Computed values

Q: What does DFT (PBEsol) give for the hexagonal IrGa2 (10-10) surface (space group No. 189) (6.1-Å-thick slab)?
A: The surface energy per unit area is 1.48 J m-2.

Q: What does MACE-MPA-0 (machine-learned potential) give for the monoclinic Cr2MnZnF8 (100) surface (space group No. 12) (3.4-Å-thick slab) (remark: not the ground state)?
A: The surface energy per unit area is 0.58 J m-2.

Task: estimate the HSE06 hybrid DFT result for the hexagonal ZnMoN2 (11-20) surface (space group No. 194) (4.3-Å-thick slab) (remark: doubtful: it includes the strain energy of another functional's geometry).
Answer: surface energy per unit area 2.58 J m-2

Q: What does DFT (PBEsol) give for the rhombohedral BaMoF6 (11-20) surface (space group No. 166) (7.5-Å-thick slab)?
A: The surface energy per unit area is 0.13 J m-2.

Q: What does r2SCAN meta-GGA give for the (11-20) surface of RuAgCu2 (space group P3m1) (5.3 Å film) (remark: doubtful)?
A: The surface energy per unit area is 1.61 J m-2.

Q: What does HSE06 hybrid DFT give for the tetragonal ZrTaC2 (001) surface (space group No. 129) (9.1-Å-thick slab) (remark: doubtful: it includes the strain energy of another functional's geometry)?
A: The surface energy per unit area is 1.67 J m-2.

Q: What does PET-OMAD-S (machine-learned potential) give for the hexagonal SrAgIn (10-10) surface (space group No. 189) (13.5-Å-thick slab)?
A: The surface energy per unit area is 0.65 J m-2.

Task: estimate the DFT (PBEsol) result for the (11-20) surface of LaNiGe (space group P63/mmc) (6.2 Å film).
Answer: surface energy per unit area 1.43 J m-2